First-principles data

PET-MAD-S 1.6 (machine-learned potential) run on LaZr₃Si₄ [#6] finished: formation energy = -0.8 eV per atom
DFT (PBE) run on LaPtGe [#109] finished: formation energy = -1.1 eV per atom
DFT (PBEsol) run on Li3AlGa2S6, sheet finished: formation energy = -0.9 eV per atom
WC run on Ta₂W₃NbC₆ [#8] (remark: doubtful: it includes the strain energy of another functional's geometry) finished: formation energy = -0.3 eV per atom
rev-vdW-DF2 run on SiSeH₂ [#123] finished: formation energy = 0.2 eV per atom
r2SCAN meta-GGA run on PtAu7 [Fm-3m] finished: formation energy = 0.0 eV per atom
PET-OMat-S+D3(BJ) (machine-learned potential) run on ZnGaAlSe₄ [#82] finished: formation energy = -0.7 eV per atom
DFT (PBE) run on GeTiO₄ [#216] finished: formation energy = -2.3 eV per atom
r2SCAN meta-GGA run on InAl₆PAs₆ [#44] (remark: doubtful: it includes the strain energy of another functional's geometry) finished: formation energy = -0.6 eV per atom
RPBE run on PbTaNb₂O₆ [#38] (remark: doubtful: it includes the strain energy of another functional's geometry) finished: formation energy = -1.7 eV per atom
SevenNet-l3i5 (machine-learned potential) run on Co₆PtNi [#187] finished: formation energy = 0.0 eV per atom
optB88-vdW run on V₂WMoS₈ [#25] finished: formation energy = -1.1 eV per atom
DFT (PBEsol) run on Sr₂SnNbO₆ [#123] finished: formation energy = -2.6 eV per atom
r2SCAN meta-GGA run on Ba₂SrTi₃O₉ [#6] finished: formation energy = -3.5 eV per atom
DFT (PBEsol) run on InAuSb2 [P-4m2] finished: formation energy = 0.1 eV per atom
DFT (PBEsol) run on KAgMnS₂ [#119] (remark: not the ground state) finished: formation energy = -0.6 eV per atom